First-principles data

* regular Si-Si bond with added 2 H near the interface of SiO2 on relaxed Si0.25Ge0.75(001), 0.7 Å into the Si0.25Ge0.75 from interface 2: HISS (remark: one site in one model; one charge is only metastable; the passivant doesn't stay bonded at the defect; the same calculation in HSE06 missed its lab check) energy of the +2/0 transition level relative to the valence-band edge of Si$_{0.25}$Ge$_{0.75}$ -1.36 eV